Computed values

## amorphous multicomponent oxide with In, Ga and Zn cations in a mole ratio of 1:3:6, Zn atom (neighbours O at 1.91, 1.98, 2.01 and 2.04 Å; nearest metal Ga at 2.87 Å; 2.41 Å from the defect) at interstitial H (charge +1; as a hydroxyl; nearest metals Zn at 2.4 Å, Zn at 2.4 Å, Zn at 2.5 Å, In at 2.8 Å and Ga at 2.8 Å)
LAK ΔSCF on r2SCAN geometries results
remark: not checked against measurements; a learned potential made the glass; includes a lasting rearrangement of the glass; without the cell's charged background, about 0.2 eV higher per unit of positive charge
E$_B$(Zn 2p) − ⟨E$_B$(Zn 2p, defect-free film)⟩: 0.10 eV

## amorphous Ga-Zn oxide (Ga:Zn = 1:1), Zn atom (neighbours O at 1.90, 1.91 and 1.94 Å; nearest metal Zn at 2.83 Å), defect-free, quenched sample 5
r2SCAN ΔSCF results
remark: not checked against measurements; a learned potential made the glass
E$_B$(Zn 2p) − ⟨E$_B$(Zn 2p, defect-free film)⟩: 0.71 eV